1. AlSb [No. 216], in tension along [111], other stresses relaxed: r2SCAN true tensile stress (at 15% tensile strain) 10.8 GPa, true tensile stress (at 17.5% tensile strain) 11.1 GPa, true tensile stress (at 20% tensile strain) 10.7 GPa
2. amorphous-phase GeS2, reaction Ge-S + H2 → Ge-H + H-S of one molecule with one Ge-S bond, at one 2.25 Å bond picked for a low transition state, with the attacked Ge bonded to 4 S, and the leaving S to 2 Ge at an angle of 104° to the bond: transition-state theory on r2SCAN+rVV10 (remark: not checked against measurements; a learned potential made the glass; other bonds change too; may be several orders of magnitude too high; the highest of 2 saddles; the molecule is no longer intact at the start; rough, as the saddle's unstable mode wasn't resolved; a higher saddle may lie on the way; no tunnelling or back reaction) log10 of the rate constant in s⁻¹ (once the molecule is beside the bond, 25 °C) -5.0
3. m-HfO2, Ba_Hf–Sn_Hf, charge -1, spin 1/2, about C1 symmetry, nucleus: Hf with 8 O at 2.05 to 2.85 Å, 2.14 Å from the atom with the most spin: r2SCAN on HSE06 geometries (remark: the isotropic part lacks core polarization) isotropic ¹⁷⁷Hf hyperfine coupling a -10.4 MHz, axial ¹⁷⁷Hf hyperfine coupling b (A∥ = a + 2b) -0.54 MHz
4. amorphous In-Ga-Zn-O (In:Ga:Zn = 2:3:1), Ga atom (bonded to 5 O at 1.86 to 1.95 Å), defect-free, quenched sample 8: LAK on r2SCAN geometries (remark: such values missed their lab check; a learned potential made the glass) quadrupole coupling C_Q of ⁷¹Ga 17.0 MHz
5. single cobalt adatom at a close-packed step of Ir(100): transition-state theory on PBEsol with r2SCAN+rVV10's prefactor (remark: the same calculation in r2SCAN+rVV10 missed its lab check on barriers) rate per path of descending the step by a hop (25 °C) 1.9e-09 s⁻¹, rate per path of descending the step by a hop (100 °C) 3.8e-05 s⁻¹, rate per path of descending the step by a hop (250 °C) 3.0 s⁻¹, rate per path of descending the step by a hop (400 °C) 1500 s⁻¹
6. N vacancy with added H near the Si3N4/Si(001) interface, 0.3 Å into the amorphous Si3N4 from interface 1: HSE06 (remark: one site in one model; the defect moves or rebonds away from this site) net spin moment (charge state +1) 1 μB, length of the H atom's shortest bond, to Si (charge state +1) 1.462 Å, intrinsic atomic orbital (IAO) charge of the H atom (charge state +1) -0.12 e, largest Hirshfeld spin of one atom, on Si (charge state +1) 0.44 μB
7. alpha-quartz SiO2 [No. 154], P_Si–V_Si, net spin 1 μB at charge -2 and 0 μB at charge -3, in a metastable form at charge -2: HISS (remark: one charge is never the lowest (negative U); an unsure charge correction; such barriers missed their lab check, and real ones can be far lower) classical capture barrier from the configuration-coordinate curves (electron capture at charge -2) 0.71 eV, Marcus capture barrier (electron capture at charge -2) 0.63 eV
8. Ru2Al3 [I4/mmm], Br migration by the interstitial mechanism: PBEsol on rescaled r2SCAN geometries (remark: not checked against measurements; the small cell strains the interstitial, raising its energy; the small cell strains the saddle, raising its energy; reaching this path from the most stable site may cost more) migration barrier for diffusion in three dimensions (without zero-point energy) 2.98 eV, migration barrier for diffusion in three dimensions (with zero-point energy from r2SCAN) 2.97 eV
9. bixbyite In2O3 [Ia-3], Ti on In's site next to Zn on In's site, charge +1, spin 1/2, on the In site with 6 O at a mean 2.19 Å and the In site with 6 O at a mean 2.19 Å, about C1 symmetry, nucleus: In with 6 O at 2.15 to 2.19 Å, 2.16 Å from the atom with the most spin: r2SCAN on HSE06 geometries (remark: a lower, rearranged state exists; the isotropic part lacks core polarization) isotropic ¹¹⁵In hyperfine coupling a -119 MHz, axial ¹¹⁵In hyperfine coupling b (A∥ = a + 2b) -3.33 MHz
10. amorphous InZnO_x (In/Zn = 2/1), O atom (bonded to 2 In and 2 Zn; 3.53 Å from the defect) at an O vacancy holding one H (charge +1; as H on metal; the missing O was bonded to 4 In; nearest metals In at 2.1 Å, In at 2.2 Å, In at 2.4 Å, In at 2.8 Å and Zn at 3.7 Å): HSE06 on r2SCAN geometries (remark: such values missed their lab check; a learned potential made the glass; the structure isn't a minimum in HSE06) quadrupole coupling C_Q of ¹⁷O -2.21 MHz
11. Ta on Pd's site in amorphous Pd80Si20, mean over sites: RPBE on r2SCAN geometries (remark: not checked against measurements; a learned potential made the glass; sites were chosen for an easy hop of the host's atom) barrier to hop into a neighbouring Pd vacancy 0.46 eV
12. hydroxylated (0001) slab of hexagonal La2O3 (OH coverage: 10.0 nm⁻²), C atom (in C6H16N2Zr; bonded to 2 H, N and C; one of 2 alike) of the adsorbed product of the step O-H* + O-Zr(NEtMe)3* → (O)2Zr(NEtMe)2* + HNEtMe (earlier: Zr(NEtMe)4 binds at O-H and loses NEtMe as HNEtMe), coverage 0.83 per nm²: HSE06 ΔSCF on r2SCAN+rVV10 geometries (remark: not checked against measurements; one of several forms of this termination; the surface is metastable, as it has a lower form; the product may have lower forms; a little less sure, as it converged slowly) core-level C 1s binding-energy shift (relative to C bonded to 2 H, N and C in gaseous Zr(NEtMe)4) -1.64 eV